Simulation summary

triclinic C12H4I4O2S4 (space group P-1, No. 2), +0.5% biaxial strain in the (100) plane by r²SCAN+rVV10+SOC -> E_strained − E_unstrained 0.076 meV atom⁻¹, mean in-plane stress σ_∥ (positive = tensile) 0.143 GPa
Zr2N2O (space group C2/m), +3% biaxial strain in the (100) plane by DFT (PBEsol) -> E_strained − E_unstrained 20.75 meV atom⁻¹, mean in-plane stress σ_∥ (positive = tensile) 7.998 GPa
cubic Zr3TiO8 (space group P-43m, No. 215), +1.2% biaxial strain in the (001) plane by r2SCAN meta-GGA -> E_strained − E_unstrained 3.893 meV atom⁻¹, mean in-plane stress σ_∥ (positive = tensile) 4.966 GPa
hexagonal InPbSb (space group P63mc, No. 186), -1.5% biaxial strain in the (0001) plane by PET-OMAD-S (machine-learned potential) -> E_strained − E_unstrained 1.905 meV atom⁻¹, mean in-plane stress σ_∥ (positive = tensile) -0.691 GPa
hexagonal Ta6FeAlGa (space group P-6, No. 174), -0.5% uniaxial strain along [0001] by PET-MAD-S 1.6 (machine-learned potential) -> E_strained − E_unstrained 0.305 meV atom⁻¹, tension-positive uniaxial stress -0.902 GPa
tetragonal Al7PSb6 (space group I-4m2, No. 119), +1.5% uniaxial strain along [100] by r2SCAN meta-GGA -> E_strained − E_unstrained 1.767 meV atom⁻¹, tension-positive uniaxial stress 1.325 GPa
face-centered cubic Ir, +1.5% shear strain between [110] and [001] by PET-OMat-S (machine-learned potential) -> E_strained − E_unstrained 2.542 meV atom⁻¹, shearing stress 3.761 GPa
trigonal HgInTeI (space group P3m1, No. 156), +1.6% biaxial strain in the (0001) plane, other dimensions held by MACE-MPA-0+D3(BJ) (machine-learned potential) -> E_strained − E_unstrained 2.915 meV atom⁻¹, mean in-plane stress σ_∥ (positive = tensile) 0.772 GPa
orthorhombic Ca3SiO (space group Imma, No. 74), -2% uniaxial strain along [100] by DFT (PBEsol) -> E_strained − E_unstrained 3.400 meV atom⁻¹, tension-positive uniaxial stress -2.610 GPa
merenskyite (PdTe2), +1.5% shear strain between [0001] and [1-100] by MACE-MPA-0 (machine-learned potential) -> E_strained − E_unstrained 0.309 meV atom⁻¹, shearing stress 0.248 GPa
Ba2Rh2Zn (space group R-3m), +1.6% biaxial strain in the (10-10) plane by PET-OMat-S (machine-learned potential) -> E_strained − E_unstrained 1.538 meV atom⁻¹, mean in-plane stress σ_∥ (positive = tensile) 0.379 GPa
tetragonal Pb3MgS4 (space group P4/mmm, No. 123), +3% biaxial strain in the (001) plane by MACE-MPA-0 (machine-learned potential) -> E_strained − E_unstrained 14.96 meV atom⁻¹, mean in-plane stress σ_∥ (positive = tensile) 2.915 GPa
cubic Au9In4 (space group P-43m, No. 215), +1.5% biaxial strain in the (001) plane by PET-OMat-S (machine-learned potential) -> E_strained − E_unstrained 1.000 meV atom⁻¹, mean in-plane stress σ_∥ (positive = tensile) 0.566 GPa
tetragonal MnFeNi4Ga2 (space group P4/mmm, No. 123), +3% uniaxial strain along [001], other dimensions held by SevenNet-0 (machine-learned potential) -> E_strained − E_unstrained 6.222 meV atom⁻¹, tension-positive uniaxial stress 5.410 GPa
tetragonal La3YIn4 (space group P4/mmm, No. 123), +1.5% uniaxial strain along [100] by MACE-MPA-0 (machine-learned potential) -> E_strained − E_unstrained 0.331 meV atom⁻¹, tension-positive uniaxial stress 0.218 GPa
triclinic C4H16B5NO11 (space group P1, No. 1), -1.5% biaxial strain in the (001) plane by rVV10 (remark: doubtful: the cell isn't fully relaxed) -> E_strained − E_unstrained 0.426 meV atom⁻¹, mean in-plane stress σ_∥ (positive = tensile) -0.519 GPa